Compound  Space group  Case  lab value  Method  Remark  Result
LiSrP  P63/mmc, hexagonal  -  -  the RPA on formation and cohesion (on r2SCAN's orbitals)  -  cohesive energy in the random-phase approximation 3.25 eV/atom; compound formation energy from RPA total energies -1.15 eV/atom
humboldtine (FeC2O4·2H2O)  -  -  -  r²SCAN  -  shear elastic modulus 13 GPa; E-modulus 33 GPa
Zn2Cr3O8  P63mc, hexagonal  -  -  HSE  the magnetic order is undecided  maximum local magnetic moment 1.74 Bohr magnetons; μ_0M_s 0.52 T; E(lowest non-FM order) − E(FM) 0.0 meV per magnetic atom
Ti6In2O  C2/m, monoclinic  (401) face  -  r²SCAN  -  vacuum work function 4.0 eV
HfAs2 (hafnium diarsenide)  Pnma, orthorhombic  -  -  r2SCAN+rVV10  -  enthalpy of formation -0.9 eV/atom
SrLaO2(O2)  Cm  -  -  HSE  -  computed smallest direct band-gap energy E_g,dir 2.08 eV
LiLaNi  Pnma, orthorhombic  -  -  r²SCAN  -  computed electronic band gap 0.0 eV
KCrF3  I4/mcm  transition: Néel  Néel temperature = 46 K (magnetic susceptibility)  HSE06 fit to orders, Monte Carlo  -  Néel temperature T_N from a fit to HSE06 energies of magnetic orderings 68 K
Ba3Fe2O6  I4/mmm, tetragonal  -  -  derived from the RPA on the spins' coupling (on r2SCAN+U's orbitals)  -  RPA energy of the ferromagnetic state relative to the most stable antiparallel order 154 meV per magnetic atom
LiCdVF6  P-31c, trigonal  -  -  HSE  -  computed electronic band gap 3.7 eV
Ti2In2N  R-3m, rhombohedral  -  -  r²SCAN  -  shear elastic modulus 58 GPa; E-modulus 148 GPa
Ca2Zr3O8  C2/m, monoclinic  -  -  HSE  -  computed smallest direct band-gap energy E_g,dir 5.51 eV
Rb2Mn3S4  Ibam  -  -  r²SCAN  -  maximum local magnetic moment 4.10 Bohr magnetons; μ_0M_s 0.00 T; E(lowest non-FM order) − E(FM) -298 meV per magnetic atom
K4P2O6·4H2O  Cc, monoclinic  -  -  HSE  -  computed smallest direct band-gap energy E_g,dir 6.28 eV
La8GeSb5  I-4, tetragonal  -  -  r2SCAN+rVV10  -  enthalpy of formation -1.3 eV/atom
AuCd-type MoPt  -  -  -  r²SCAN  -  volume per atom 15 Å³ per atom
LaCu3Ni4O12  Im-3, cubic  -  -  r²SCAN  -  density 6.68 g/cm^3; energy relative to the most stable decomposition products -17 meV/atom; atomization energy per atom 4.71 eV/atom; DOS(E_F) 0.17 per eV per atom
orthorhombic TiNiSi  Pnma, orthorhombic  -  -  PBEsol+DMFT at 600 K with a fixed double counting  -  spectral weight on magnetic ions normalised to the total at the poorer edge of the DMFT energy gap, assigned 0 if there is no gap or a broad band sets it 0.00 %
Mn5Si3-type Zr5Si3  P63/mcm  (0001) surface  -  r²SCAN  -  vacuum work function 3.2 eV
Rb2KZn2F7  I4/mmm, tetragonal  (001) face  -  r²SCAN  -  E_vac − E_VBM 5.2 eV
Cd4TeSe3  P-43m  -  -  r2SCAN+rVV10  -  net magnetization 0.0 μ_B/atom
hexagonal MnNiGa  -  (11-24) face  -  r²SCAN  -  vacuum work function 4.4 eV
Ca3GaN  Pm-3m, cubic  -  -  r²SCAN  -  enthalpy of formation -0.7 eV/atom
ordered Zr0.5Ti0.5Se2  P2/m, monoclinic  -  -  r2SCAN+rVV10  -  shear elastic modulus 25 GPa; E-modulus 61 GPa